1. VFe6Ge (P4/mmm): r2SCAN+DMFT at 600 K with a fixed double counting relative resistivity variation (assumed scattering rate 1/τ → 0.1/τ) 4 %, thermoelectric power factor S²σ of the paramagnetic phase at 600 K from DMFT 2.3 μW/(cm K²), κ_el (DMFT, PM phase, T = 600 K) 9.2 W/mK
2. MnSn4 (I4/mmm): r2SCAN+DMFT at 600 K with a fixed double counting relative resistivity variation (assumed scattering rate 1/τ → 0.1/τ) 14 %, thermoelectric power factor S²σ of the paramagnetic phase at 600 K from DMFT 0.7 μW/(cm K²), κ_el (DMFT, PM phase, T = 600 K) 20.3 W/mK
3. Mn3As (Cmcm): r2SCAN+DMFT at 600 K with a fixed double counting relative resistivity variation (assumed scattering rate 1/τ → 0.1/τ) 0.00 %, thermoelectric power factor S²σ of the paramagnetic phase at 600 K from DMFT 0.3 μW/(cm K²), κ_el (DMFT, PM phase, T = 600 K) 6.1 W/mK
4. beta-MnNi: r2SCAN+DMFT at 600 K with a fixed double counting relative resistivity variation (assumed scattering rate 1/τ → 0.1/τ) 18 %, κ_el (DMFT, PM phase, T = 600 K) 12.5 W/mK